Calculated properties

When Ba₂ClP (R-3m, rhombohedral) ((10-10) in-plane biaxial strain of -1.5%) is calculated with revTPSS, the calculated band gap is 0.99 eV.
When In₂N₅Sc₃ (I4/mmm, tetragonal) ((001) in-plane biaxial strain of -1%) is calculated with GGA-PBEsol, the strain normal to the (001) plane is 0.778 %.
We ran GGA-PBE on Li₂MnO₄Zn (P-6m2, hexagonal) and found that its energy of formation is -1.66 eV per atom.
When CaO₆Sn₂Sr (Fm-3m, cubic) is calculated with GGA-PBE, the mean electron mass is 0.20 electron masses.
When Hf₃O₈Sn (P-4m2, tetragonal) (under 4 GPa pressure) is calculated with PET-OMat-S (machine-learned potential), the volume is 11.2 Å³ per atom.
When CdMg₂O₅Zn₂ (R3m, rhombohedral) (uniaxial strain ε = +1.5% along [0001]) is calculated with r²SCAN, the mean electron mass is 0.27 electron masses.
We ran GGA-PBEsol on hafnium germanate (P4/nbm, tetragonal) (remark: doubtful) and found that its mean electron mass is 0.64 electron masses.
We ran r2SCAN+rVV10 on As₂Ga₅P₂Sb (I-4m2, tetragonal) (in the In₅P₂As₂Sb lattice) and found that its calculated band gap is 0.00 eV.
We ran PET-OMat-S (machine-learned potential) on B₂C₂GaMg (Pmm2, orthorhombic) and found that its volume is 10.9 Å³ per atom.
When GaIn₅N₆ (Cm, monoclinic) (uniaxial strain ε = -1.6% along [001]) is calculated with DFT-LDA, the longest distance from N to its first shell of neighbours is 2.160 Å and the mean transverse strain is 0.545 %.
When Al₅Co₃Ru₂ (P-6m2, hexagonal) is calculated with GGA-PBE, the density is 6.211 g/cm³, the mean distance to the nearest neighbour is 2.561 Å, the lattice constant a is 2.718 Å, the lattice constant c is 21.47 Å and the mean distance from the Al site to its 12 nearest neighbours is 2.760 Å.
We ran vdW-DF-C09 on Ge₂Sc₂Te₅ (P-3m1, trigonal) and found that its hole mass (harmonic mean over directions) is 0.766 m_e.
When α-germanium(II) telluride (+1.6% (11-20) biaxial strain, out-of-plane dimension fixed) is calculated with GGA-PBEsol, the energy relative to the unstrained cell is 4.058 meV/atom and the mean in-plane stress, positive in tension is 1.564 GPa.
We ran SCAN on In2Pb (Fm-3m) (on the lattice of Mg2Pb) and found that its mean Fermi velocity is 10.33 10⁵ m/s.
We ran MACE-MPA-0 (machine-learned potential) on Al₃As₂In₃N₄ (P3m1, trigonal) and found that its volume is 17.2 Å³ per atom.
When InN₃Y₂ (I4/mmm, tetragonal) is calculated with DFT-LDA, the energy of formation is -1.44 eV per atom.
We ran PET-MAD-S 1.6 (machine-learned potential) on BGaP₂ (P3m1, trigonal) (uniaxial strain ε = +1% along [0001]) and found that its lowest optical phonon at the zone centre (negative if imaginary) is 137.5 cm⁻¹.
We ran PBE0 on GeO₈Si₃ (C2/m, monoclinic) and found that its calculated smallest direct gap is 6.733 eV.
We ran rVV10 on B2NSb (P-6m2) and found that its calculated band gap is 0.00 eV.
When Mn₂SeTe (P-4m2, tetragonal) is calculated with DFT-LDA (remark: not the ground state), the net moment is 2.41 μB per atom.
We ran GGA-PBEsol on La₂NiSe₆Si (P4/mmm, tetragonal) and found that its density is 6.372 g/cm³, its mean distance to the nearest neighbour is 2.549 Å, its lattice constant a is 4.766 Å, its lattice constant c is 9.621 Å and its mean distance from the Se site to its 2 nearest neighbours is 2.390 Å.
We ran PET-OMAD-S (machine-learned potential) on Al₁₀NbTi₂W₃ (P4mm, tetragonal) (remark: without LO-TO splitting) and found that its top optical phonon is 360 cm⁻¹.
When ScTaSbP (P-6m2) (P-6m2 order with 35% unlike pairs) is calculated with MACE-MPA-0 (machine-learned potential), the volume is 19.7 Å³ per atom.
We ran GGA-PBEsol on Ge3SSe2 (I4/mmm) and found that its calculated band gap is 0.00 eV.